Simulation summary

At the MACE-MPA-0 (machine-learned potential) level, corundum-type gallium oxide (ε_[0001] = -1.2%, uniaxial) shows a total energy per atom referenced to zero strain of 1.133 meV per atom and a uniaxial stress (tension positive) of -3.025 GPa.
According to DFT (PBEsol), W₂MoO₉ in Cmmm (ε_[010] = -2.4%, uniaxial) has a total energy per atom referenced to zero strain of 10.12 meV per atom and a uniaxial stress (tension positive) of -8.712 GPa.
According to Stillinger-Weber (force field), Cd₇S₃Se₂Te₂ in Imm2 ((010) in-plane biaxial strain of -0.5%) has a total energy per atom referenced to zero strain of 0.456 meV per atom and a ⟨σ∥⟩ (tension positive) of -0.523 GPa.
At the PBE+D3(BJ) level, LiC in Immm ((001) in-plane biaxial strain of +1.5%) shows a total energy per atom referenced to zero strain of 2.295 meV per atom and a ⟨σ∥⟩ (tension positive) of 1.954 GPa.
At the MACE-MPA-0 (machine-learned potential) level, ReMoO₆ in P4/mmm (ε_[100] = +2%, uniaxial) shows a total energy per atom referenced to zero strain of 8.523 meV per atom and a uniaxial stress (tension positive) of 9.498 GPa.
According to MACE-MPA-0 (machine-learned potential), FeIr₂Ni₄Ge in P4/mmm ((100) in-plane biaxial strain of -1%) has a total energy per atom referenced to zero strain of 2.938 meV per atom and a ⟨σ∥⟩ (tension positive) of -3.845 GPa.
According to AM05, GaAl₃O₆ in R3 (ε_[0001] = -1%, uniaxial) (remark: doubtful: it includes the strain energy of another functional's geometry) has a total energy per atom referenced to zero strain of -1.072 meV per atom.
According to r2SCAN meta-GGA, Cd₄ZnTe₅ in Imm2 ((001) in-plane biaxial strain of -1%) has a total energy per atom referenced to zero strain of 1.052 meV per atom and a ⟨σ∥⟩ (tension positive) of -0.459 GPa.
At the PET-OMat-S (machine-learned potential) level, KCs₃BrICl₂ in P4/mmm (applied [001]–[100] shear of +4.5%) shows a total energy per atom referenced to zero strain of 1.087 meV per atom and a shear stress of 0.163 GPa.
At the DFT-LDA level, marcasite FeS2 in Pnnm (+1.6% uniaxial strain along [001], other dimensions held) shows a total energy per atom referenced to zero strain of 3.400 meV per atom and a uniaxial stress (tension positive) of 5.506 GPa.
According to DFT (PBE), TiSiO₄ (titanium orthosilicate) in Cmmm ([001] axis strained by +2%, remaining dimensions unchanged) has a total energy per atom referenced to zero strain of 5.808 meV per atom and a uniaxial stress (tension positive) of 10.24 GPa.
At the MACE-MPA-0 (machine-learned potential) level, Mg₂Zn₂SeTe₃ in Fmm2 (ε_[100] = -1.5%, uniaxial) shows a total energy per atom referenced to zero strain of 1.002 meV per atom and a uniaxial stress (tension positive) of -0.710 GPa.
At the PBE+D3(BJ) level, In₃GaSe₄ in P3m1 ((0001) in-plane biaxial strain of -3%) shows a total energy per atom referenced to zero strain of 14.15 meV per atom and a ⟨σ∥⟩ (tension positive) of -2.782 GPa.
At the CHGNet 0.3.0+D3(BJ) (machine-learned potential) level, Bi₂Te₃ (bismuth telluride) in R3̄m ((0001) in-plane biaxial strain of +0.5%) shows a total energy per atom referenced to zero strain of 0.125 meV per atom and a ⟨σ∥⟩ (tension positive) of 0.116 GPa.
According to rigid-ion Morse (force field), Mg₂ZnO₃ in I4/mmm ((001) in-plane biaxial strain of +0.75%) has a total energy per atom referenced to zero strain of 1.045 meV per atom and a ⟨σ∥⟩ (tension positive) of 2.340 GPa.
At the DFT (PBEsol) level, La₂ScAlO₆ in I4/m ((001) in-plane biaxial strain of +3%) shows a total energy per atom referenced to zero strain of 18.97 meV per atom and a ⟨σ∥⟩ (tension positive) of 8.287 GPa.
According to SevenNet-l3i5 (machine-learned potential), In₂GaAlAs₄ in Pm (+3% (100) biaxial strain, out-of-plane dimension fixed) has a total energy per atom referenced to zero strain of 17.32 meV per atom and a ⟨σ∥⟩ (tension positive) of 3.252 GPa.
According to r2SCAN meta-GGA, HfSiC2 in R3m (+3.38% shear strain between [11-20] and [1-100]) has a total energy per atom referenced to zero strain of 4.944 meV per atom and a shear stress of 3.539 GPa.
According to SevenNet-l3i5+D3(BJ) (machine-learned potential), Zn₂PCl in P3m1 (+3% (0001) biaxial strain, out-of-plane dimension fixed) has a total energy per atom referenced to zero strain of 14.77 meV per atom and a ⟨σ∥⟩ (tension positive) of 3.236 GPa.
At the DFT (PBE) level, ScPb₂NbO₆ in Amm2 ((100) in-plane biaxial strain of -2%) shows a total energy per atom referenced to zero strain of 5.928 meV per atom and a ⟨σ∥⟩ (tension positive) of -3.245 GPa.
At the DFT-LDA level, a two-dimensional (2D) nanosheet of Zr₂SnPtSe₈ (uniaxial Δa/a0 = -0.8%, with a the shortest lattice vector) shows a total energy per atom referenced to zero strain of 0.434 meV per atom and an in-plane uniaxial stress (+ tensile, − compressive) of -0.358 N/m.
According to PET-OMAD-S (machine-learned potential), willemite-II silicon nitride (+2% (001) biaxial strain, out-of-plane dimension fixed) has a total energy per atom referenced to zero strain of 13.10 meV per atom and a ⟨σ∥⟩ (tension positive) of 10.54 GPa.
At the DFT (PBE) level, Ga4PAsSb2 in Cm (-3% biaxial strain in the (001) plane) shows a total energy per atom referenced to zero strain of 16.95 meV per atom and a ⟨σ∥⟩ (tension positive) of -3.525 GPa.
At the PET-OMat-S (machine-learned potential) level, Ga₅As₄Sb in Cm (ε_[010] = -1.5%, uniaxial) shows a total energy per atom referenced to zero strain of 1.633 meV per atom and a uniaxial stress (tension positive) of -1.414 GPa.